r2SCAN meta-GGA gives a vacant O site near the interface of orthorhombic-phase HfO2(100) on amorphous SiO2 (5.0 Å into the amorphous SiO2 from interface 1, total charge 0, reaction: Si-Si + a free H atom → Si• + H-Si, or a bridge of H) (remark: one path at one site in one model; an end point may not be fully relaxed; may include a change elsewhere in the stack; not checked against measurements) an energy of the transition state relative to the neutral site alone and a free H atom of -0.06 eV and an energy of the final state relative to the neutral site alone and a free H atom of -1.51 eV.